Computed values

1. H on O's site in a stack of amorphous Al2O3 between Ru(0001) electrodes, within the amorphous Al2O3 layer, d = 8.1 Å from the electrode's outermost plane, interface 1, 3 Al neighbours, 10.5×10¹³ cm^-2: DFT-HSE06 (remark: one site in one model; includes another atom's leaving its site; the charge is unsure; run without spin) charge state q(EF = EF,electrode) 1 e
2. Al replacing Hf in the TiN(001) / a-HfO2 / TiN(001) stack, within the amorphous HfO2 layer, d = 5.2 Å from the electrode's outermost plane, interface 1, 6 O neighbours, 8.6×10¹³ cm^-2: DFT-HSE06 (remark: one site in one model) charge state q(EF = EF,electrode) -1 e, number of electrons the electrode gains from the defect, from Bader analysis -0.46, shortest bond length of the Al atom, to O 1.830 Å, Q_Bader(Al) 2.58 e
3. La on Hf's site in a stack of amorphous HfO2 and amorphous SiO2 between TiN(001) electrodes with 1.7 more O per nm², 5.9 Å from the electrode's outer plane at interface 1 (with the amorphous HfO2), in the amorphous HfO2, at a site bonded to 7 O, 8.6×10¹³ per cm²: DFT-HSE06 (remark: one site in one model; includes another atom's leaving its site) charge state q(EF = EF,electrode) -1 e, number of electrons the electrode gains from the defect, from Bader analysis -0.41, shortest bond length of the La atom, to O 2.230 Å, Q_Bader(La) 2.21 e
4. N on O's site in a stack of amorphous HfO2 between Ru(0001) electrodes, 4.9 Å from the electrode's outer plane at interface 1, in the amorphous HfO2, at a site bonded to 3 Hf, 10.5×10¹³ per cm²: DFT-HSE06 (remark: one site in one model; run without spin) charge state q(EF = EF,electrode) -1 e, number of electrons the electrode gains from the defect, from Bader analysis -0.40, shortest bond length of the N atom, to Hf 1.990 Å, Q_Bader(N) -1.73 e